Task: estimate the r2SCAN ΔSCF on r2SCAN+rVV10 geometries result for a surface Hf atom (bonded to 5 O and F, and to N of the adsorbate; 3.3 Å below the adsorbate-free surface's top heavy atom) beside intact adsorbed Hf(NMe2)4 on amorphous HfO2 bearing 6.7 fluorine atoms per square nanometer (coverage 0.84 × 10¹⁴ cm⁻²) (remark: its lab check passed, but had no case like this; one small patch, and a learned potential made the glass; the surface is metastable, as it has a lower form; less sure for a transition metal in a compound).
Answer: Hf 4f7/2 relative binding energy (substrate line set to zero) 0.41 eV, Hf 4f7/2 initial-state shift vs. the substrate line 0.44 eV and final-state term of ΔEB(Hf 4f7/2) relative to the substrate peak -0.03 eV